a mean-field microkinetic model on optB88-vdW//rev-vdW-DF2 (worse than guessing on published processes) run on Ru(0001) surface under thermal ALD of Ru with Ru(CO)5, O2 and NH3 supplied in turn, doses: 10 Pa for 2 s then 100 Pa for 10 s then 100 Pa for 10 s, with 5 s purges (remark: this model missed its lab check; the model has no sink for the precursor's carbon, so any that stays limits growth; unlimited, CVD-like growth from an endless supply of gas) finished: net Ru growth per cycle (100 °C) = 7.7 atoms/nm², net Ru growth per cycle (200 °C) = 4700 atoms/nm²
a mean-field microkinetic model on rev-vdW-DF2 (worse than guessing on published processes) run on thermal ALD of RuSi on Ru/Si-terminated CsCl-type RuSi(110) from Ru(Me-amd)2(CO)2, then SiH4, then H2, doses: 10 Pa for 2 s then 100 Pa for 10 s then 100 Pa for 10 s, with 5 s purges, Me-amd: N,N'-dimethylacetamidinate (remark: this model missed its lab check; growth from the precursor alone may be false; the model has no sink for the precursor's carbon, so any that stays limits growth; saturation is unsure, as dense layers rebuild the surface; no growth of RuSi, with solid Si3N4 favoured; that may be false, as this functional puts deposition too far uphill; not yet steady) finished: net Ru growth per cycle (100 °C) = 0.00 atoms/nm², net Si growth per cycle (100 °C) = 0.0068 atoms/nm²